compound	space group	case	functional	vacuum work function [eV]
Ta2Ru	I4/mmm, no. 139	(001) slab, slab thickness = 9.7 Å	HISS+SOC	4.25
CaPtAuAl2	P4/nmm, no. 129	(100) slab, slab thickness = 8.6 Å	optB88-vdW	4.11
Mg4ZnGa	P4/mmm	(110) surface, 6.9 Å film	DFT-PBEsol	3.89
IrNi2Sb6	P-31m, no. 162	(11-20) slab, slab thickness = 13.3 Å	hybrid DFT (HSE06)	4.80
PdAuIn	R-3m, no. 166	(11-20) slab, slab thickness = 4.4 Å	DFT-PBEsol	4.50
Zr4C3P	R-3m, no. 166	(11-20) slab, slab thickness = 8.4 Å	hybrid DFT (HSE06)	3.72
BaSrAg2Zn2	P-3m1, no. 164	(11-20) slab, slab thickness = 9.2 Å	DFT-PBEsol	2.99
IrNi5Zn6	Cmmm, no. 65	(010) slab, slab thickness = 6.1 Å	DFT-PBEsol	4.82